Calculated properties

Q: What does r2SCAN on HSE06 geometries give for Ca<sub>Hf</sub> in baddeleyite-type hafnium oxide (charge -1, spin 1/2, about C1 symmetry, nucleus: Hf with 7 O at 2.05 to 2.24 Å, 3.84 Å from the atom with the most spin) (remark: this charge is never the stable one; the isotropic part lacks core polarization)?
A: The isotropic ¹⁷⁷Hf hyperfine coupling a is -3.67 MHz and the axial ¹⁷⁷Hf hyperfine coupling b (A∥ = a + 2b) is -0.05 MHz.

Q: What does HSE06 give for the (W<sub>Hf</sub> + H<sub>i</sub>) complex in ordered Hf<sub>0.5</sub>Zr<sub>0.5</sub>O<sub>2</sub> (Pc) (polar orthorhombic phase, Hf and Zr in alternate (001) planes, charge 0, spin 1/2, about C1 symmetry, nucleus: Hf with 7 O at 2.04 to 2.28 Å, 3.82 Å from the atom with the most spin) (remark: hardly checked against measurements for such a metal; the isotropic part lacks core polarization)?
A: The isotropic ¹⁷⁷Hf hyperfine coupling a is 6.54 MHz and the axial ¹⁷⁷Hf hyperfine coupling b (A∥ = a + 2b) is 0.46 MHz.